With harmonic transition-state theory on RPBE//rev-vdW-DF2, we obtain for CH3CH(CH3)NCCH3* → CH3CH(CH2)NCCH3* + H* on Co/Si-terminated CoSi2(110) a log₁₀ of the forward rate constant k_f (s⁻¹) at 200 °C of 3.2, a log₁₀ of the forward rate constant k_f (s⁻¹) at 300 °C of 4.9, a log₁₀ of the forward rate constant k_f (s⁻¹) at 400 °C of 6.0 and a log10 of the site-normalized backward rate constant in s⁻¹ at unit coverages, 300 °C of 8.5.
Calculations on the second transition state for breaking the Si-N bond between Si(NH2)3 and NH2 by F⁻ ion in water, in a cluster model of silicon nitride (4 further explicit waters, etchant at 1 mol/L, associative path; at this point: H transfer) with B3LYP-D4/C-PCM yield a Si–N(leaving group) distance of 1.765 Å and an imaginary frequency (absolute value) of 1050 cm-1.
Calculations on tetragonal (P42/nmc) Hf0.5Zr0.5O2 with Ga on 9.38% of the cation sites and P on 9.38% of the cation sites (stress-free, one quasi-random Hf13Zr13Ga3P3O64 cell) with HSE06 (remark: not checked against measurements; the tetragonal cell is distorted, and is tetragonal only on average) yield a mean high-frequency relative permittivity of 4.32.
Calculations on tellurium on the arsenic site in ordered AlSb0.5As0.5 [No. 115] (ordered alloy) with DD-RSH-CAM (remark: a further charge may be stable; this method missed its lab check) yield a most positive thermodynamically stable charge state of 1 e and a minimum stable charge state of 0.00 e.
Calculations on a dangling bond of Si3≡Si• type near the Si(001)/Al2O3 interface (0.5 Å into the Si from interface 2, the lower (001) face of Si against Al2O3, total charge 0, reaction: Si-H + H2O → Si-OH + H2) with r2SCAN+rVV10 (remark: one path at one site in one model; not checked against measurements) yield a back-reaction barrier, E_b,rev of 2.14 eV.
With LAK on r2SCAN geometries, we obtain for an O vacancy holding one H (charge 0; as H on metal; the missing O was bonded to 3 In and 1 Zn; nearest metals In at 1.9 Å, In at 2.4 Å, Zn at 2.5 Å, In at 2.6 Å and Zn at 3.6 Å) in amorphous 4:2:3 indium-gallium-zinc oxide (remark: not checked against measurements; a learned potential made the glass; it may ionize in a larger cell; this form is never the stable one in HSE06) an In, Ga and H hyperfine-induced ESR width (SD of the full spectrum about its centre) of 722.1 mT, an rms width of the whole ESR spectrum from In, Ga and H hyperfine coupling with the dominant nucleus omitted of 20.7 mT and a participation ratio P of the spin distribution (~170-atom cell, whole cell = 1) of 0.026.
With rev-vdW-DF2//r2SCAN+rVV10, we obtain for the reaction CBr4(g) → CBr3* + Br* (dissociative adsorption) at the two atoms of one dimer (bare As and bare As) on clean β2(2×4) reconstruction of GaAs(001) (topmost dimer, cell area 2.55 nm²) (remark: not checked against measurements; the adsorbed state is at another site) an adsorption energy before reaction (negative if bound) of -0.67 eV.
Calculations on the gas-phase protolysis YCp3 + N2H4 → Y(NH2NH)Cp2 + CpH with r2SCAN-D4//ωB97X-D3(BJ) (remark: the same calculation in ωB97M-V missed its lab check on activation energies; the saddle lies below the separated products) yield a ΔH‡(298 K) relative to separated reactants on the singlet surface of 22.9 kJ/mol.
With RPBE on r2SCAN geometries, we obtain for osmium on the iridium site in IrAl [No. 221] (remark: not checked against measurements) a defect formation energy of dissolved Os, chemical potentials fixed by bulk Os and bulk Ir of 0.43 eV.
With PBEsol, we obtain for the band of the antisymmetric stretch of H bonded to two B (the higher in wavenumber of 2 such; one mode per cell) at the reacting site after the step Si-H* + B2H6 → Si-B2H5* + H2 on H/Si(100)-(2×1) at 1 ML coverage (one H on each dimerized Si) (computational cell 1.2 nm² in area) (remark: not checked against measurements; the product may have lower forms) an out-of-plane IR intensity per cell of 0.1 km/mol.
With r2SCAN, we obtain for O diffusion along the coincidence interface of Mo(110) with N-terminated wurtzite AlN(000-1) (matched at 6:5 surface cells, rotated by 19.5°, AlN strained by 1.4% and -0.6%) (remark: this method missed its lab check; an idealized interface) a ΔE_seg (reference: most stable solute site in bulk Mo, negative = segregation favored) of -2.49 eV.
Calculations on the aqueous conversion of [Ta(C9H6NO)(OH)4] (distorted octahedral, singlet, ligand bound by 1 phenolic O and 1 ring N) to [TaO(C9H6NO)(OH)2] (square pyramidal, singlet, ligand bound by 1 phenolic O and 1 ring N) (balanced by liquid water; ligand, in any protonation state: 8-hydroxyquinolinate) with ωB97M-V/SMD//B3LYP-D4 with no outer waters (remark: not checked against measurements) yield a change in standard Gibbs free energy at 25 °C of 22.2 kJ/mol.
With r2SCAN, we obtain for a free-standing 1.32 nm diameter [001] nanowire of ZrSi2 [Cmcm] (30 atoms per repeat, as Zr10Si20) a DOS at E_F of 0.253 states/(eV atom).
With binary-encounter-Bethe (BEB) theory on Hartree-Fock orbitals with an ωB97M-V threshold, we obtain for gaseous CoCp(NMe3) (name: (cyclopentadienyl)(trimethylamine)cobalt) (remark: not checked against measurements) a total ionisation cross section σ_ion for 8 eV electrons of 0.508 Å², a total ionisation cross section σ_ion for 10 eV electrons of 1.47 Å², a total ionisation cross section σ_ion for 12 eV electrons of 2.43 Å², a total ionisation cross section σ_ion for 15 eV electrons of 4.31 Å², a total ionisation cross section σ_ion for 20 eV electrons of 8.88 Å² and a total ionisation cross section σ_ion for 30 eV electrons of 16.4 Å².
With HSE06 ΔSCF on r2SCAN+rVV10 geometries, we obtain for a C atom (in C5HF6O2; bonded to H and 2 C) of reacted hexafluoroacetylacetone (enol) (split into C5HF6O2 (on Y) and H (on O)) on bixbyite-phase Y2O3 (111) surface after fluorination (3.1 × 10¹⁴ bridging F atoms/cm²) (0.52 nm⁻² coverage) (remark: its lab check passed, but had no case like this; other products may be lower; less sure, as electrons probably drifted into a level that the hole pulls down) a C 1s binding energy (referenced to the vacuum level of the adsorbate-free surface, calibrated to one measured line) of 289.99 eV.
Calculations on the reaction O-Fe(iPr-amd)* + H2S → O-Fe(SH)* + HiPr-amd (co-reactant's ligand exchange; following O-H* + Fe(iPr-amd)2 → O-Fe(iPr-amd)* + HiPr-amd; the grafted Fe is bonded to one O and one OH of the surface; iPr-amd = N,N'-diisopropylacetamidinato) on α-cristobalite SiO2(101) with 4.9 single silanols per nm² (1.63 nm² cell) with transition-state theory on RPBE//r2SCAN+rVV10 (remark: r2SCAN+rVV10 missed its lab check on barriers) yield a log10(rate/s⁻¹) per free site from the gas at 1 Torr, 200 °C of 1.4, a log10(rate/s⁻¹) per free site from the gas at 1 Torr, 300 °C of 1.6, a log10(rate/s⁻¹) per free site from the gas at 1 Torr, 400 °C of 1.7, a log10[k(100 °C)/s⁻¹], starting from the adsorbed state of 9.8 and a log10[k(200 °C)/s⁻¹], starting from the adsorbed state of 10.3.
Calculations on a fluorine interstitial defect paired with boron on the gallium site in GaN (charge -1, C3v symmetry, local vibrational mode: the 2nd highest of 7) with RPBE at r2SCAN's lattice yield a wave number within the harmonic approximation of 816 cm-1.
Calculations on monolayer PbSnSeTe in the SnS structure (Sn, Se above, Pb, Te below) (uniform P reversal, clamped lattice) with LDA (remark: not checked against measurements) yield an activation barrier for polarization switching of 18.05 meV per 4-atom cell.
With rev-vdW-DF2//r2SCAN+rVV10, we obtain for the reaction O(g) → O(surface) on Rh(111) slab, initially bare, with O surface coverage of 5.4 atoms per square nanometre (periodic surface cell, 0.75 nm² in area) (remark: r2SCAN+rVV10 missed its lab check; r2SCAN+rVV10's magnetism here may be an artefact) a ΔE_r averaged over coverage from 0 to this value of -5.16 eV.
Calculations on a shorted capacitor of wurtzite Al0.67Sc0.33N (0001) between Mo(110) electrodes (8 cation planes thick, ordered alloy with zigzag chains of the rarer cation, bcc Mo strained to fit the film, abrupt single-domain model, with Sc in place of all the outermost cations at its top interface, polarized toward the top interface, planes counted from the interface that the polarization points away from) with r2SCAN+rVV10 (remark: not checked against measurements) yield an out-of-plane polar shift between the cation and anion sublattices at cation layer 7 of 0.53 Å and an out-of-plane polar shift between the cation and anion sublattices at cation layer 8 of 0.75 Å.
With RPBE on r2SCAN geometries, we obtain for the recoil ejection of GaF from the surface of amorphous InGaZnO4 after 0.9 per nm² O-to-2 F replacements on the bare surface (kick along the outward normal to the group GaF as a whole with ligands that it shared with its neighbours, which has 3 Ga-O, 1 Ga-F and 1 F-In bonds to the surface and whose Ga lies 1.48 Å below the highest atom, 1.16 nm² cell at 0 K) (remark: not checked against measurements; a learned potential made the glass) a frozen-fragment dissociation energy for loss of neutral GaF of 6.97 eV.
Calculations on F trapped at a vacancy of O in RuO2 [P42/mnm] (F next to 3 Ru and 1 O) with PBEsol on rescaled r2SCAN geometries (remark: not checked against measurements; run without spin, though r2SCAN would give the crystal moments) yield an interstitial F–vacancy binding energy without zero-point correction (positive = attractive) of 5.94 eV and a zero-point-corrected vacancy binding energy E_bind of interstitial F (ZPE from r2SCAN, positive when binding is favorable) of 5.94 eV.
Calculations on a vacancy on the zirconium sublattice paired with an oxygen interstitial defect in ZrSi [No. 63] with PBEsol + defect scattering theory (remark: not checked against measurements) yield a Tr(Δρ_0)/(3c) (c → 0) of 68.1 μΩ cm per at.%.
With PBEsol on HSE06 geometries, we obtain for S on O's site next to Zr on Hf's site in monoclinic HfO2 [P21/c] (charge -1, spin 1/2, on the O site with 3 Hf at a mean 2.08 Å, about C1 symmetry, nucleus: Zr with 6 O at 2.18 to 2.28 Å and 1 S at 2.40 Å, part of the defect and with the most spin) a net spin within the atom's Voronoi cell of 0.367 electrons.